Simulation summary

When tetragonal Ni2AuZn in I4/mmm, No. 139 (under biaxial strain of -0.75% in the (001) plane) is calculated with r2SCAN-L, the volume is 13.1 Å³ per atom.